Computed values

Formula, Space group, Functional, Remark, Result
Gd1 O4 V2, "I41/amd, #141", r²SCAN, without scattering by electrons or spins, "κL along a at 300 K (BTE, r2SCAN) 7.60 W/(m K); κ_lat,b (300 K, BTE, r2SCAN) 7.60 W/(m K); c-axis κ_lat at 300 K from first-principles Boltzmann transport (r²SCAN) 6.03 W/(m K); average LTC at 300 K excluding isotope scattering, from r2SCAN Boltzmann transport calculations 7.12 W/(m K); lattice thermal conductivity along the most conductive direction at 300 K (BTE, r2SCAN) 7.60 W/(m K)"
Li2 Sn1 Te4 Zn1, "I-42m, #121", r²SCAN, -, "κL along a at 300 K (BTE, r2SCAN) 8.01 W/(m K); κ_lat,b (300 K, BTE, r2SCAN) 8.01 W/(m K); c-axis κ_lat at 300 K from first-principles Boltzmann transport (r²SCAN) 3.75 W/(m K); Λ at κ_cum/κL = 0.5 (r2SCAN phonon BTE, 300 K) 75.3 nm; average LTC at 300 K excluding isotope scattering, from r2SCAN Boltzmann transport calculations 6.81 W/(m K); Γ_4ph/Γ_total of heat-carrying phonons at 300 K (r2SCAN, BTE) 21.0 %"